Calculated properties

Ag atom inserted into amorphous GeSe2, defect charge +1, ensemble average over cells / DFT (r2SCAN) (remark: a learned potential made the glass; the guest binds to a flaw of the glass in some cells) / Bader net charge q_B of Ag at the initial site of the migration path 0.34 e / total magnetic moment in the initial state of migration 0.0 μB / d_NN(Ag) in the initial state of migration 2.57 Å / glass strain energy at the initial minimum of the migration path 0.17 eV
Ta4N3 (I4/mmm), Ag on N's site, vacancy-ordered rock-salt structure, the lowest of the inequivalent sites / DFT (r2SCAN) / Bader charge on Ag -1.21 e / local magnetic moment on Ag 0 μB / relaxation volume 17.0 Å3 / d_min(Ag-Ta) 2.46 Å / d_min(Ag-N) 3.11 Å
added Ag atom in a-SiCN:H (H content 39 at.%), defect charge 0, ensemble average over cells / DFT (r2SCAN) (remark: the glass is a bond-switching model) / Bader net charge q_B of Ag at the initial site of the migration path 0.07 e / total magnetic moment in the initial state of migration 1 μB / d_NN(Ag) in the initial state of migration 2.31 Å / glass strain energy at the initial minimum of the migration path 0.34 eV
hexagonal Os (P63/mmc), silver diffusing by the vacancy mechanism, substitutional on the Os site, paired with V_Os / DFT (r2SCAN) / Q_B(Ag, TS) from Bader charge analysis -0.01 e / Ag magnetic moment at the saddle point 0 μB / relaxation volume ΔV_rel at the transition state 1.7 Å3 / shortest Ag-Os interatomic distance at the saddle point 2.69 Å
V2N (P-31m), interstitial Ag / DFT (r2SCAN) / Bader charge on Ag -1.10 e / local magnetic moment on Ag 0 μB / relaxation volume 21.3 Å3 / d_min(Ag-V) 2.30 Å
hexagonal MoP (P-6m2), silver interstitial migration / DFT (r2SCAN) / net atomic charge of Ag from Bader analysis, lowest-energy state -0.53 e / Ag magnetic moment in the lowest-energy configuration 0 μB / relaxation volume in the lowest-energy state 22.4 Å3 / nearest silver-phosphorus separation in the lowest-energy state 2.18 Å / nearest silver-molybdenum separation in the lowest-energy state 2.60 Å
orthorhombic TiSi (Pnma), substitutional silver on the titanium site / DFT (r2SCAN) / Bader charge on Ag -0.16 e / local magnetic moment on Ag 0 μB / relaxation volume 4.7 Å3 / d_min(Ag-Si) 2.53 Å / d_min(Ag-Ti) 3.11 Å